| Crystal | Symmetry | System | Method | Remark | Result |
|---|---|---|---|---|---|
| hexagonal B<sub>4</sub>MnTa | P6/mmm | - | LDA | - | D(E) averaged from about 0.4 eV below to about 0.4 eV above E<sub>F</sub> 0.325 states/eV per atom; largest atomic spin magnetic moment 1.828 μ_B |
| A15 IrV<sub>3</sub> | - | Zr incorporated on the vanadium sublattice, 1 in 24 | N12 | doubtful: it includes the strain energy of another functional's geometry | substitution energy 0.69 eV |
| monoclinic Al<sub>4</sub>GaInP<sub>2</sub>Sb<sub>4</sub> | Cm | - | HSE06 | - | average distance from Ga to its 4 nearest neighbors 2.558 angstrom; average distance from In to its 4 nearest neighbors 2.701 angstrom |
| Ca3Al2Si2 | Immm | (010) surface, 11.1 Å film | LDA | - | workfunction 3.35 eV |
| tetragonal Mg<sub>4</sub>NSb<sub>2</sub> | I4/mmm | - | r2SCAN | - | a 4.304 angstrom; c 14.58 angstrom; mass density 4.362 g cm⁻³; average nearest-neighbour interatomic distance 2.369 angstrom; average distance from Sb to its 9 nearest neighbors 3.053 angstrom |
| low cristobalite (silicon dioxide) | - | Zn incorporated on the Si sublattice, 1 in 8 | HSE06 | - | a 5.146 angstrom; c 6.952 angstrom; doped-site bond distance d<sub>avg</sub>, averaged over the 4 nearest neighbours 1.887 angstrom; change in cell volume per atom 1.226 % |
| tetragonal ordered Nb<sub>2</sub>W<sub>0.5</sub>Mo<sub>2.5</sub> | P4/mmm | - | SevenNet-0 (machine-learned potential) | without LO-TO splitting | highest optical phonon frequency at Γ 218 cm^-1 |
| orthorhombic silver thioarsenate (Ag<sub>3</sub>AsS<sub>4</sub>) | Pmn2<sub>1</sub> | vanadium incorporated on the Ag sublattice (site 2 of 2), 1 in 12 | r2SCAN | - | substitution energy -1.57 eV |
| monoclinic CNTa<sub>4</sub> | C2/m | - | r2SCAN | - | D(E) averaged from about 0.4 eV below to about 0.4 eV above E<sub>F</sub> 0.372 states/eV per atom |
| cubic Mn<sub>2</sub>SiTa | Fm-3m | neutral vacant Ta site, 32-atom cell, from the pure elements | r2SCAN | - | defect formation enthalpy ΔH<sub>f</sub> 0.90 eV |
| tetragonal CMo<sub>2</sub>Si<sub>2</sub>Sr | P4/mmm | neutral vacant Si site, 24-atom cell | PBEsol+DMFT | - | maximum dynamically screened moment of a d shell in the paramagnetic state 0.167 μ_B; maximum equal-time d-shell moment 1.739 μ_B |
| tetragonal CuIr<sub>2</sub>Sc<sub>3</sub> | P4/mmm | neutral Ir-on-Sc antisite defect (14-fold site), 24-atom cell | HSE06 | - | D(E) averaged from about 0.4 eV below to about 0.4 eV above E<sub>F</sub> 0.345 states/eV per atom |
| tetragonal MgPt<sub>2</sub>SrZn | I-4m2 | neutral Zn-on-Mg antisite defect, 25-atom cell, from the pure elements | PBEsol | - | defect formation enthalpy ΔH<sub>f</sub> 0.34 eV |
| BeGeAs2 | I-42d | - | HSE06 | - | average volume per atom 19.7 Å³ per atom |
| orthorhombic strontium carbonate (SrCO<sub>3</sub>) | Imm2 | Si incorporated on the C sublattice, 1 in 8 | HSE06 | - | calculated width of the largest electronic gap close to E<sub>F</sub> 5.258 eV; calculated energy of the lowest unoccupied state relative to the highest occupied state 5.258 eV |
| tetragonal Al<sub>2</sub>CaPtZn | I4mm | - | HSE06 | - | D(E) averaged from about 0.4 eV below to about 0.4 eV above E<sub>F</sub> 0.403 states/eV per atom |
| Sc4Al3N7 | R3m | C substituting for N (site 2 of 7), 14.3% C | LDA | - | calculated energy of the lowest unoccupied state relative to the highest occupied state 0.000 eV |
| monoclinic ordered MoS<sub>0.5</sub>Se<sub>0.5</sub>Te | C2/m | isolated sheet, 1 layer | GW (G0W0@r²SCAN) | - | calculated bandgap energy 2.17 eV |
| triclinic IrPZr<sub>2</sub> | P-1 | Nb incorporated on the Zr sublattice (next to 3 Ir and 4 P), 1 in 16 | optB88-vdW | - | D(E) averaged from about 0.4 eV below to about 0.4 eV above E<sub>F</sub> 0.682 states/eV per atom |
| Y5Sc3As7P | R3m | - | PBEsol | - | θ<sub>D</sub>^el 375.7 K |
| Mg3AlB8 | P6/mmm | - | r2SCAN | - | a 3.050 angstrom; c 13.68 angstrom |
| tetragonal CoTi<sub>4</sub>Zn<sub>3</sub> | P4/mmm | neutral Co-on-Zn antisite defect (next to 8 Ti and 6 Zn), 32-atom cell | r²SCAN+rVV10 | - | largest atomic spin magnetic moment 1.674 μ_B |
| Ta<sub>2</sub>Te<sub>3</sub> | - | I incorporated on the Te sublattice (site 1 of 3) in a sheet, 1 in 18 | HSE06 | doubtful | workfunction 4.40 eV |
| monoclinic AuIn<sub>6</sub>Pd<sub>5</sub> | P2/m | neutral Au-on-Pd antisite defect (site 1 of 3), 24-atom cell | HSE06 | doubtful | D(E) averaged from about 0.4 eV below to about 0.4 eV above E<sub>F</sub> 0.254 states/eV per atom |